Simulation summary

1. Al8Ga28N36 doped with carbon: HSE06 multiphonon capture (equal parabolas, linear coupling) plus radiative capture log₁₀ Cp -6.75 cm³/s
2. Cu-doped (10^16.7 cm⁻³) ZnTe alloyed with 10% CdTe and grown at 700 °C with an anion share of 1: r²SCAN log₁₀(p/cm⁻³) 18.71, EA − EV 0.0894 eV, log₁₀ of the concentration of compensating charges in cm⁻³ 12.4, log₁₀ solid solubility (cm⁻³) 20.36, thermodynamic supersaturation -1.08 eV
3. Pt2CuZn in P4/mmm, #123, neutral Zn-site vacancy: r2SCAN vacancy-induced change in total magnetic moment 0.00 μ_B
4. (011) ThSe2 surface in Pnma, #62: r²SCAN+rVV10 γ_surf 0.72 J/m²
5. CaScGe2 in Pmmn: r2SCAN magnetization M 0.00 μB/atom
6. (100) LiSrAsS4 surface in I-4, #82: r²SCAN+rVV10 semi-local DFT ionization potential (IP) 5.91 eV, electron affinity χ from a semilocal functional 4.57 eV
7. (112) LaNiGa3 surface in I4mm, #107: RPBE C adsorption energy (RPBE) 3.14 eV
8. HgTiTe2 in P63/mmc, #194: r2SCAN volume 30.1 Å³/atom
9. Zr3Sn8O22 in P-1, #2: HSE06 calculated band gap 4.18 eV
10. YZrSb in P4/nmm, #129: PBE density 6.55 g/cm3, energy relative to competing phases -52 meV per atom, E_coh per atom 5.20 eV per atom, DOS at EF 1.00 per eV per atom
11. Ti2BCl2 in R-3m, #166: rev-vdW-DF2 area-normalized exfoliation energy 17.4 meV/Å^2
12. Ti2Nb3Ge3 in P3: r2SCAN density 7.38 g/cm3, E_coh per atom 5.63 eV per atom, DOS at EF 0.59 per eV per atom
13. LiGdOSe in R-3m, face: (0 0 1): a learned potential, on slabs that it relaxed and DFT didn't area-weighted surface energy of the Wulff shape (MLIP-relaxed slabs, no DFT relaxation) 0.53 J/m², area fraction of the dominant facet family in the Wulff shape (MLIP-relaxed slabs, no DFT relaxation) 60 %, Wulff shape flatness (MLIP-relaxed slabs, no DFT relaxation) 1.63, equilibrium morphology elongation (slabs optimised with an ML potential, not with DFT) 1, ECS sphericity from MLFF-relaxed slabs without DFT relaxation 0.81, Wulff area fraction of {001} from slabs relaxed with a machine-learned potential and not with DFT 39 %
14. Ca2SbI in R-3m, #166: r²SCAN+rVV10 calculated band gap 1.42 eV
15. GaAlWO6 in P-421m: HSE06 calculated smallest valence-to-conduction band separation at the same k-point 2.88 eV
16. (001) BaLuPt surface in P4/nmm, #129: r²SCAN+rVV10 γ_surf 0.39 J/m²
17. ordered Hf0.5Zr0.5O in P-6, #174: HSE06 calculated band gap 0.18 eV
18. Na4SnS4 in P-421c: r2SCAN magnetization M 0.00 μB/atom
19. CrVO5 in C2, #5, neutral O-site vacancy, O-rich: r²SCAN+U defect formation enthalpy ΔHf 0.81 eV
20. LaYAl2O6 in P21/c, #14: r2SCAN density 5.93 g/cm3, energy relative to competing phases 14 meV per atom, E_coh per atom 6.84 eV per atom
21. CsLiS in P4/nmm, #129, H interstitial: r²SCAN+rVV10, against HSE06's band edges interstitial hydrogen donor depth EC − ED 1.23 eV, acceptor level above the VBM 2.23 eV, depth ΔE of the deepest defect level from the closer of Ec and Ev 1.23 eV
22. MgAlBO4 in Pnma, interstitial H: r2SCAN single-atom hydrogen binding energy in the host -3.21 eV, volume occupied by a single inserted H atom 3.5 Å3, change in total magnetization of the cell upon insertion of one H atom 1 μ_B
23. ZrTa6B14 in P6/m, #175: r2SCAN magnetization M 0.00 μB/atom
24. Al3Ga33N36 containing the Li–O defect complex: HSE06 configuration-coordinate curves (equal parabolas), with PBE+U band edges corrected to HSE06 hole capture barrier 0.140 eV
25. (10-14) BaCeAs2 surface in R-3m, #166: r²SCAN+rVV10 γ_surf 0.65 J/m²
26. TiNb5Ni2Si6 in Imm2, #44: r2SCAN volume 14.9 Å³/atom
27. UWO6 in R-3, #148: r²SCAN+D4 magnetization M 0.00 μB/atom
28. (10-13) CaCuAs surface in P63/mmc, #194: r²SCAN+rVV10 γ_surf 1.18 J/m²
29. LaSBr in R-3m, (0001) surface: r²SCAN+rVV10 γ_surf 0.12 J/m²
30. La2NH in R-3m, (0001) surface: r2SCAN γ_surf 0.65 J/m²
31. ZrO2: monoclinic ZrO2 with 2 O, 1 Si and 1 H added, and 1 Zr removed, in charge state −1, structure 5a9272: PBEsol energy relative to the initial configuration -1.38 eV
32. (10-10) β-Ta2N surface: r2SCAN workfunction 3.42 eV